{"formula": "Rh", "sg": "Fm-3m", "case": "free-standing 0.95 nm thick (100) film, 5 atomic layers, 300 K, current along [011]", "xc": "DFT-r2SCAN", "remark": "not checked against measurements", "conductance per unit width in the ballistic limit [G₀/nm]": 21.5, "Sharvin conductance per unit area [×10¹⁵ S/m²]": 1.75, "bulk-normalized ballistic conductance per area": 0.756, "σ/σ_bulk (same constant τ)": 0.585}
{"formula": "tetragonal molybdenum disilicide", "sg": "I4/mmm", "case": "free-standing (110) nanofilm (thickness 1.13 nm), 5 atomic layers thick, top surface covered by an ordered fluorine overlayer at 5.6 atoms nm⁻², T = 300 K, current ∥ [1-10]", "xc": "PBEsol on rescaled r2SCAN geometries", "remark": "not checked against measurements", "conductance per unit width in the ballistic limit [G₀/nm]": 3.99, "Sharvin conductance per unit area [×10¹⁵ S/m²]": 0.274, "bulk-normalized ballistic conductance per area": 2.25, "σ/σ_bulk (same constant τ)": 1.43, "ballistic conductance normalized to the clean-film value in the same crystallographic direction": 0.672}